Calculations on an O atom (neighbours Ga at 1.84 Å (which has 3 O), Ga at 1.88 Å (4 O), Zn at 2.06 Å (4 O); 2.85 Å from the defect) at an O vacancy (charge +1; the missing O was bonded to 1 Ga and 2 Zn; nearest metals Ga at 1.8 Å, Zn at 2.0 Å, Zn at 2.2 Å, Zn at 3.0 Å and Ga at 3.6 Å) in InGaZnO4 in a low-density amorphous state at 5.24 g/cm³ with r²SCAN (remark: not checked against measurements; a learned potential made the glass; this form is never the stable one in HSE06) yield a Fermi contact coupling A_iso of ¹⁷O of -58.8 MHz, a smallest-magnitude principal value of the ¹⁷O hyperfine tensor of -52.2 MHz, a principal value of A(¹⁷O) with the second-largest magnitude of -52.6 MHz and a largest-magnitude principal value of the ¹⁷O hyperfine tensor of -71.6 MHz.
Calculations on an O atom (neighbours Ga at 1.86 Å (which has 4 O), Ga at 1.95 Å (5 O), Ga at 2.15 Å (5 O); 2.62 Å from the defect) at an O vacancy holding one H (charge 0; as H on metal; the missing O was bonded to 3 Ga; nearest metals Ga at 1.2 Å, Ga at 1.8 Å, Ga at 2.5 Å, Ga at 3.1 Å and Ga at 3.2 Å) in Ga2O3 with an amorphous structure with LAK on r²SCAN geometries (remark: not checked against measurements; a learned potential made the glass; this form is never the stable one in HSE06) yield a Fermi contact coupling A_iso of ¹⁷O of -50.1 MHz, a smallest-magnitude principal value of the ¹⁷O hyperfine tensor of -36.1 MHz, a principal value of A(¹⁷O) with the second-largest magnitude of -36.6 MHz and a largest-magnitude principal value of the ¹⁷O hyperfine tensor of -77.6 MHz.
With HSE06 on r²SCAN geometries, we obtain for an O atom (neighbours Ga at 1.87 Å (which has 4 O), Ga at 1.94 Å (4 O), Zn at 2.06 Å (4 O), Ga at 2.26 Å (5 O); 2.4 Å from the defect) at an O vacancy (charge +1; the missing O was bonded to 3 Ga; nearest metals Ga at 1.9 Å, Ga at 2.1 Å, Ga at 2.4 Å, Ga at 2.4 Å and Ga at 3.2 Å) in amorphous Ga-Zn-O with Ga:Zn = 5:1 (remark: not checked against measurements; a learned potential made the glass; this form is never the stable one in HSE06) a Fermi contact coupling A_iso of ¹⁷O of -50.9 MHz, a smallest-magnitude principal value of the ¹⁷O hyperfine tensor of -35.9 MHz, a principal value of A(¹⁷O) with the second-largest magnitude of -35.9 MHz and a largest-magnitude principal value of the ¹⁷O hyperfine tensor of -81.0 MHz.
With HSE06 on r²SCAN geometries, we obtain for an O atom (neighbours Zn at 1.95 Å (which has 4 O), Zn at 1.96 Å (4 O), Zn at 2.06 Å (5 O), In at 2.08 Å (3 O); 4.86 Å from the defect) at an O vacancy holding one H (charge 0; as H on metal; the missing O was bonded to 3 Zn; nearest metals Zn at 1.6 Å, Zn at 1.7 Å, Zn at 2.8 Å, Zn at 3.1 Å and In at 3.2 Å) in amorphous In-Zn oxide (In:Zn = 1:2) (remark: not checked against measurements; a learned potential made the glass; this form is never the stable one in HSE06) a Fermi contact coupling A_iso of ¹⁷O of -37.8 MHz, a smallest-magnitude principal value of the ¹⁷O hyperfine tensor of -23.8 MHz, a principal value of A(¹⁷O) with the second-largest magnitude of -24.0 MHz and a largest-magnitude principal value of the ¹⁷O hyperfine tensor of -65.5 MHz.
Calculations on an O atom (neighbours Ga at 1.84 Å (which has 4 O), Zn at 1.86 Å (3 O), Zn at 1.95 Å (4 O); 3.68 Å from the defect) at an O vacancy holding one H (charge 0; as H on metal; the missing O was bonded to 1 In, 1 Ga and 2 Zn; nearest metals Ga at 1.8 Å, Zn at 2.3 Å, In at 2.5 Å, Zn at 2.5 Å and Ga at 3.4 Å) in amorphous InGaZnO_x (In/Ga/Zn molar ratio 1/1/2) with r²SCAN (remark: not checked against measurements; a learned potential made the glass; this form is never the stable one in HSE06) yield a Fermi contact coupling A_iso of ¹⁷O of -39.6 MHz, a smallest-magnitude principal value of the ¹⁷O hyperfine tensor of -25.0 MHz, a principal value of A(¹⁷O) with the second-largest magnitude of -25.2 MHz and a largest-magnitude principal value of the ¹⁷O hyperfine tensor of -68.6 MHz.
Calculations on an O atom (neighbours Ga at 1.84 Å (which has 4 O), Ga at 1.87 Å (3 O), Zn at 2.00 Å (4 O); 2.95 Å from the defect) at an O vacancy (charge +1; the missing O was bonded to 2 Ga and 2 Zn; nearest metals Zn at 1.4 Å, Ga at 1.8 Å, Zn at 2.3 Å, Ga at 2.3 Å and Ga at 3.4 Å) in amorphous InGaZnO_x (In/Ga/Zn molar ratio 1/3/2) with HSE06 on r²SCAN geometries (remark: not checked against measurements; a learned potential made the glass; this form is never the stable one in HSE06) yield a Fermi contact coupling A_iso of ¹⁷O of -46.3 MHz, a smallest-magnitude principal value of the ¹⁷O hyperfine tensor of -35.7 MHz, a principal value of A(¹⁷O) with the second-largest magnitude of -36.1 MHz and a largest-magnitude principal value of the ¹⁷O hyperfine tensor of -67.2 MHz.
Calculations on an O atom (neighbours Zn at 1.90 Å (which has 4 O), Zn at 2.00 Å (3 O), Zn at 2.02 Å (5 O), In at 2.09 Å (6 O); 3.14 Å from the defect) at an O vacancy (charge +1; the missing O was bonded to 4 Zn; nearest metals Zn at 1.8 Å, Zn at 2.1 Å, Zn at 2.7 Å, Zn at 2.8 Å and Ga at 3.5 Å) in amorphous InGaZnO_x (In/Ga/Zn molar ratio 1/3/6) with HSE06 on r²SCAN geometries (remark: not checked against measurements; a learned potential made the glass; this form is never the stable one in HSE06) yield a Fermi contact coupling A_iso of ¹⁷O of -44.3 MHz, a smallest-magnitude principal value of the ¹⁷O hyperfine tensor of -36.5 MHz, a principal value of A(¹⁷O) with the second-largest magnitude of -36.7 MHz and a largest-magnitude principal value of the ¹⁷O hyperfine tensor of -59.6 MHz.